DFT results

formula	space group	system	method	remark	E_surf [J/m2]
MgIrZn	I4mm	(110) surface, 13.3 Å film	HSE06 hybrid DFT	doubtful: it includes the strain energy of another functional's geometry	1.64
Cu5 Pd6 V1	Cmmm	(010) surface plane, slab thickness = 5.8 Å	HSE06 hybrid DFT	doubtful: it includes the strain energy of another functional's geometry	1.38
Hf1 N4 Sc5	C2/m	(100) surface plane, slab thickness = 13.4 Å	MACE-MPA-0 (machine-learned potential)	-	1.11
BaCuSi	P-6m2	(11-20) surface, 6.2 Å film	r2SCAN+SOC	-	0.78
Co2 Na3 O6 Sb1	C2/m	(010) surface plane, slab thickness = 9.1 Å	HISS	doubtful: it includes the strain energy of another functional's geometry	0.86
Cs2 F4 O2 Os1	C2/m	(010) surface plane, slab thickness = 6.3 Å	r2SCAN meta-GGA	-	0.32
PdNi2Al3	P4/mmm	(110) surface, 8.2 Å film	GGA-PBEsol	-	1.65
BaSrPtSi	R3m	(11-20) surface, 8.5 Å film	PET-MAD-S 1.6 (machine-learned potential)	-	0.62